When InScNa2Br6 (R3, rhombohedral) is calculated with PBEsol, the harmonic mean of the directional hole effective masses is 1.980 m₀, the G_Hill is 5.97 GPa, the E_VRH is 16.11 GPa, the elastic modulus C11 is 25.10 GPa and the elastic modulus C12 is 14.43 GPa.

When CdZn3Mg2Se4Te2 (Cm, monoclinic) is calculated with HISS, the harmonic mean of the directional hole effective masses is 0.426 m₀ and the E_mix (ref. MgZn2Se2Te and MgCd2Se2Te, both P3m1) is 2.544 meV/atom.

We ran PBEsol on ordered AlP0.4As0.6 (I-4m2, tetragonal) and found that its harmonic mean of the directional hole effective masses is 0.297 m₀, its G_Hill is 41.84 GPa, its E_VRH is 106.5 GPa, its elastic modulus C11 is 142.6 GPa and its elastic modulus C12 is 32.88 GPa.

We ran LDA on ordered Mg0.5Zn0.5SiSb2 (I-4, tetragonal) and found that its harmonic mean of the directional hole effective masses is 0.121 m₀.

When calcium indate (Fd-3m, cubic) is calculated with WC (remark: doubtful), the harmonic mean of the directional hole effective masses is 1.762 m₀.

We ran r2SCAN on CaTeF6 (C2/m) (remark: doubtful) and found that its harmonic mean of the directional hole effective masses is 1.454 m₀.

When NbFr2SeI4Cl (I4mm, tetragonal) is calculated with PBEsol (remark: doubtful), the harmonic mean of the directional hole effective masses is 0.714 m₀.

We ran r2SCAN on lithium thioindate (R-3m, rhombohedral) (remark: doubtful) and found that its harmonic mean of the directional hole effective masses is 0.723 m₀.

We ran LDA on Al5P3As2 (C2) and found that its harmonic mean of the directional hole effective masses is 0.304 m₀.

When GaRbC2O6 (R-3, rhombohedral) is calculated with HSE06 (remark: doubtful), the harmonic mean of the directional hole effective masses is 4.522 m₀.

We ran MS2 on ordered Sc0.2In0.6Ga0.2N (R3m, rhombohedral) and found that its harmonic mean of the directional hole effective masses is 0.520 m₀.

We ran LDA (VWN) on Be2SrPAs (I4mm, tetragonal) and found that its harmonic mean of the directional hole effective masses is 0.171 m₀.